First-principles data

With PBEsol on HSE06 geometries, we obtain for Mg on Hf's site next to Ti on Hf's site in monoclinic HfO2 in P21/c (charge -1, spin 1/2, about C1 symmetry, nucleus: Ti with 7 O at 1.78 to 2.40 Å, part of the defect, 4.2 Å from the atom with the most spin) (remark: this charge is never the stable one) a net spin on the atom (in its Voronoi cell) of -0.001 electrons.